First-principles data

formula & symmetry & system & theory & remark & result \\
\hline
dissociation of adsorbed C2H6 into 2 adsorbed CH3 on the Al/Sc-terminated Al3Sc(111) surface & - & - & r2SCAN+rVV10//rev-vdW-DF2 & the same calculation in rev-vdW-DF2 missed its lab check & forward barrier Ea,fwd, referenced to the adsorbed reactant 2.59 eV; transition-state energy relative to the gas-phase reactant 2.28 eV \\
InGaZnO4 with an amorphous structure & - & In atom (bonded to 6 O at 2.16 to 2.23 Å), defect-free, melt-quenched sample 2 & r2SCAN with semicore states & such values missed their lab check, which had only other elements; a learned potential made the glass; the sign means little, as η is near 1 & ¹¹⁵In NQCC (C_Q) -85 MHz \\
In,Ta co-doped antipolar orthorhombic Pbca Hf0.5Zr0.5O2 with 12.5% In and 12.5% Ta on the cation sites & - & cell and ions relaxed to zero stress, single Hf12Zr12In4Ta4O64 SQS cell & r2SCAN+rVV10 & - & Q_Bader(In), mean 2.04 e; Q_Bader(Hf), mean 2.73 e; Q_Bader(Zr), mean 2.69 e; Q_Bader(Ta), mean 3.04 e; Q_Bader(O), mean -1.33 e \\
silicon & Fd-3m & ordered alloy with tellurium at a site fraction x = 1/16 on the silicon sublattice, Si15Te (F-43m), uncharged cell, pure shear stress on (111) along [11-2], other stresses zero & DFT-r2SCAN & - & strain normal to the shear plane at 38.5% shear strain -0.4 %; strain normal to the shear plane at 42% shear strain -1.0 %; strain normal to the shear plane at 45.5% shear strain -1.7 % \\
GaF3(01-12) slab at its fivefold-coordinated site & - & ligand transfer F* + SiHCl(CH3)2 → Cl* + SiHF(CH3)2, which hands Cl to a top Ga atom (originally bonded to 5 F), in-plane supercell area: 2.01 nm2 & r2SCAN+rVV10 & - & r(Cl-Ga) at the TS, bond formed 2.26 Å; r(Si-F) at the TS, bond formed 1.96 Å; interatomic Si-Cl distance in the activated complex (bond cleaved by the reaction) 2.51 Å; ν_imag of the transition state (lower bound) 113 cm⁻¹ \\
α-quartz SiO2 & P3221 & N on O's site next to S on O's site, charge +1 & DFT-r2SCAN & - & net atomic charge from Bader analysis for one O atom 3.1 Å from the center of the defect -1.61 e; net atomic charge from Bader analysis for one Si atom 3.4 Å from the center of the defect 3.09 e; net atomic charge from Bader analysis for one O atom 3.5 Å from the center of the defect -1.61 e; net atomic charge from Bader analysis for one O atom 3.6 Å from the center of the defect -1.62 e; O Bader charge (mean of 2 atoms, 3.9 Å from defect centre) -1.61 e; net atomic charge from Bader analysis for one O atom 4.1 Å from the center of the defect -1.61 e \\
an isolated pair of neutral Mo and I atoms & - & lowest electronic state found, relative to the separate atoms & scalar-relativistic CCSD(T) & not checked against measurements & interaction energy at a separation of 2.4 Å -2.461 eV \\
V_O near the Al2O3/Si(001) interface & - & in amorphous Al2O3, 5.4 Å from interface 1 (Al2O3 on the top Si(001) surface), site bonded to 4 Al & HISS & one site in one model; shallow levels aren't counted; a lower structure may be missing & equilibrium charge state for any Fermi level position in the Si gap 2 e \\
V_O–N complex near the a-SiO2/a-InGaZnO4 interface & - & 3.3 Å into the a-InGaZnO4 from interface 1 & DFT-HSE06 & one site in one model; its depth differs with its charge & total spin magnetisation in charge state +3 0.00 μB; nearest-neighbour distance of the N atom (N–O), q = +3 1.414 Å; net atomic charge on the N atom from IAO population analysis, charge state +3 -0.17 e \\
copper & Fm-3m & pair of substitutional magnesium (replacing copper) and interstitial boron atoms, supercell size: 108 sites & DFT-r2SCAN & - & Mg–B distance in the lowest-energy configuration found 2.90 Å \\
charge-compensated Y/Ga co-doped polar orthorhombic ZrO2 (Pca2_1) with Y on 6.25% and Ga on 6.25% of cation sites and vacancies on 3.12% of O sites & - & zero stress, single Zr28Y2Ga2O62 SQS, single domain, axis 1 ∥ long axis, axis 3 ∥ P (fluorite reference) & DFT-r2SCAN & not checked against measurements; the polar phase is strongly distorted; functionals disagree widely & 33 component of the piezoelectric strain tensor d -4.4 pm/V; effective piezoelectric coefficient d33,f of a clamped film along c -5.01 pm/V \\
Dy-doped zinc-blende AlN (8.33% of cations replaced) & - & cell and ions relaxed to zero stress, single Al44Dy4N48 SQS cell & DFT-r2SCAN & not checked against measurements & total energy relative to the wurtzite structure 58.3 meV per formula unit \\
amorphous Si3N4 with 4.3 NH2 and 4.3 NH per nm² & - & reaction N-H* + Hf(NMe2)4 → N-Hf(NMe2)3* + HNMe2 (first ligand exchange), 1.16 nm² simulation cell & r2SCAN+rVV10 & a more strongly bound state lies off this path; one patch of a glass that a learned potential made & zero-point vibrational contribution to the activation energy out of the adsorbed precursor state -0.10 eV; ZPE contribution to the adsorption energy of the precursor state before reaction 0.00 eV \\
the reaction Mo(Cp)* + H* → Mo* + CpH* on Si-terminated tetragonal MoSi2(112) & - & - & r2SCAN+rVV10//rev-vdW-DF2 & the same calculation in rev-vdW-DF2 missed its lab check; the saddle is only one stage's, and another may be higher; a much lower path may exist; DFT didn't follow the whole path & ΔE‡ from the separately adsorbed reactants 3.19 eV \\
defect of charge +2 consisting of holes self-trapped as a peroxide in an amorphous oxide of indium, gallium and zinc in the atomic ratio 1:1:2 & - & on atoms within a few Å of an O site at the top of the valence band, originally bonded to Zn at 1.95 Å, Zn at 2.02 Å, In at 2.12 Å, In at 2.35 Å & DFT-r2SCAN & a learned potential made the glass; not checked against measurements, and a related check on crystals missed; one site in one model; the holes would rather be in the valence band & (+2/0) transition level below the conduction band 1.72 eV; (+2/0) transition level above the valence band -0.27 eV \\
SiMe4 adsorbed on TiN(111), with a full layer of O in the places of the next N & - & molecular adsorption, coverage 1.08 nm⁻² & r2SCAN+rVV10 & an idealized termination & Bader net charge on the adsorbed molecule or its fragments 0.01 e; work function change upon adsorption -0.01 eV \\
clean Ru(0001) surface & - & tricarbonyl(2,3-dimethylbutadiene)ruthenium adsorbed on a full inhibitor layer of trimethoxy(propyl)silane (bound by Si(nPr)(OMe)3 → SiC6H15O3* + ½ H2; 1.9 per nm²), 1.57 nm² supercell, gas pressure 10 Pa & transition-state theory on r2SCAN+rVV10 & not checked against measurements; with estimated vibrations & log₁₀ of the equilibrium fractional surface coverage of the undissociated molecule at 250 °C, reactions excluded -9.9 \\
hydrogenated amorphous SiCN with 21 atomic percent hydrogen (simulated as Si46N32C26H28) & - & one CH4 molecule, lowest-energy site in one cell, centered 2.46 Å from the nearest atom of the pristine glass, shortest H–H contact 2.21 Å & PBE0-D3(BJ) on r2SCAN+rVV10 geometries & not checked against measurements; the glass is a bond-switching model; for the intact gas, which may also react with the glass & energy of solution from the gas phase (negative if energetically favourable) -0.42 eV \\
β-gallia & - & interstitial Pd, most stable configuration on the diffusion path & DFT-HSE06 & a rival form or path lies close; not checked against measurements & relaxation volume in charge state +2 with the Fermi level at the valence band maximum 16.6 Å^3; defect relaxation volume in charge state +2 at EF = E_CBM 31.5 Å^3 \\
first transition state in the aqueous cleavage of the Si-O bond of Si(OH)-O at a corner of the cage Si4O6, whose other corners bear H (a cluster model of SiO2) by OH⁻ & - & 3 further explicit waters, etchant at 1 mol/L, associative path; at this point: Si-O forms and 2 H transfers & B3LYP-D4/C-PCM & - & d(Si–O) for the bond to the leaving group 1.725 Å; imaginary-mode frequency νi (magnitude) 156 cm⁻¹; length of the forming Si–O bond 2.224 Å; angle θ between the incipient bond and the bond to the leaving group (LG) 178 degrees \\
rhodium–iridium neutral-atom pair in isolation & - & lowest-energy electronic solution found, classical scattering integral over the repulsive part of the pair potential, energy as ECM & scalar-relativistic ωB97M-V & not checked against measurements & MTCS at 100 eV 4.90 Å²; MTCS at 300 eV 3.34 Å²; MTCS at 1000 eV 2.01 Å²; MTCS at 3000 eV 1.14 Å² \\
amorphous Ga-Zn oxide (Ga:Zn = 1:2) & - & Ga atom (neighbours O at 1.89, 1.96, 1.98 and 2.08 Å; H at 1.63 Å; nearest metal Ga at 2.96 Å; 1.63 Å from the defect) at an O vacancy holding one H (charge -1; as H on metal; the missing O was bonded to 1 Ga and 3 Zn; nearest metals Zn at 1.5 Å, Zn at 1.6 Å, Zn at 1.8 Å, Zn at 2.0 Å and Zn at 3.3 Å) & LAK ΔSCF on r2SCAN geometries & not checked against measurements; a learned potential made the glass; metals trap two of the electrons, and in HSE06 such forms are almost never as stable as charge +1; without the cell's charged background, about 0.2 eV higher per unit of positive charge & ΔBE(Ga 2p) relative to the Ga mean in the defect-free film 0.05 eV \\
the gas-phase dissociative electron attachment e⁻ + Mo(EtCp)(NO) → Mo(EtCp) + NO⁻ & - & - & B2GP-PLYP-D3(BJ)//ωB97X-D3(BJ) & not checked against measurements; a ground state's spin is unsure; spin-contaminated & thermochemical threshold at 0 K 3.32 eV \\
non-crystalline In–Ga–Zn oxide with [In]:[Ga]:[Zn] = 10:1:1 & - & O atom (neighbours In at 2.11 Å (which has 5 O), In at 2.25 Å (6 O), In at 2.25 Å (5 O), In at 2.30 Å (5 O)), pristine, quenched model 4, 1 eV broadening, energies calibrated against the measured ZnO peak & r2SCAN with half a core hole & such values missed their lab check; a learned potential made the glass & O K-edge absorption threshold (taken at a cross-section of 0.25 Mb) 531.18 eV; center of gravity of the O K-edge absorption from 528 to 548 eV 538.08 eV; 1st peak energy in O K-XANES (of 2 peaks) 533.1 eV; photon energy of O K-edge absorption peak 2 of 2 537.8 eV \\